Computed values

## RbGaTe2 (#40)
HSEsol results
calculated band gap: 2.05 eV

## C6H11NO5 (#1), at 4 GPa
DD-PBE0 results
calculated band gap: 8.51 eV

## NaScTi2O6 (#146)
WC results
calculated band gap: 3.22 eV

## ordered Sn0.375Ge0.3125Si0.3125 (#156), +2% biaxial strain in the (0001) plane
DFT-r2SCAN results
calculated band gap: 0.00 eV

## MnFe4Pd4Ni (#99)
WC results
calculated band gap: 0.00 eV

## Kr (P63/mmc), -1% uniaxial strain along [1-100]
HSE06+D3 results
calculated band gap: 8.64 eV
experiment: unstrained Kr (solid, Fm-3m): band gap 11.7 eV (from Wannier series limit, n=2 and 3 lines, optical exciton series)

## ZrNb2MoS8 (#44)
DFT (LDA) results
calculated band gap: 0.00 eV

## ordered Ba0.75Ca0.25S (#123)
HSEsol results
calculated band gap: 2.93 eV